Simulation summary

crystal	space group	case	functional	remark	mean electron mass [m_e]	experimental value
KLaO6Sn2	No. 123	-	DFT-PBEsol	-	0.21	-
GeIn2O7Si	No. 8	-2.4% biaxial strain parallel to (010)	DFT-PBE	-	0.30	-
O9Pb3Ti2Zr	No. 65	-	DFT-PBEsol	-	0.69	-
sodium bromide	No. 221	lattice fixed to that of NaCl	PW91	-	0.27	-
Cu2InGaO4	P-3m1	-	PBE+U+D3(BJ)	-	0.32	-
Li3NbO8	No. 121	-	DFT (LDA)	-	0.87	-
Li2SnPbI6	P4/mmm	-	DFT-PBEsol	-	0.09	-
Br5ClRb6	No. 12	-0.5% biaxial strain parallel to (100)	DFT (r2SCAN)	-	0.34	-
N6Nb5Ta	No. 8	-	DFT (LDA)	doubtful: the gap is so narrow that the bands may be inverted	0.46	-
GeSc2Se2Te2	I-4m2	-1.2% biaxial strain in the (001) plane	DFT (r2SCAN)	-	0.47	-
Ge3S4Sn	No. 6	-	rev-vdW-DF2	doubtful	0.25	-
spinel sodium tungstate	-	+1.6% biaxial strain parallel to (001)	DFT (LDA)	-	0.55	-
AlAs5Ga3In	No. 160	-	r2SCAN+rVV10	-	0.04	-
BaO6PbTi2	No. 25	[001], [010] shear strain component = +4.5%	DFT-PBE	doubtful	0.75	-
orthorhombic tridymite (SiO2)	C2221	+3% uniaxial strain along [010]	DFT-PBE	-	0.56	SiO2 (amorphous): electron mass = 0.5 m_e (film, tunnelling effective mass, thermally grown thin oxide, Fowler-Nordheim tunnelling)
Mo2STe3	P3m1	-1% biaxial strain in the (0001) plane	DFT (LDA)	doubtful	0.54	-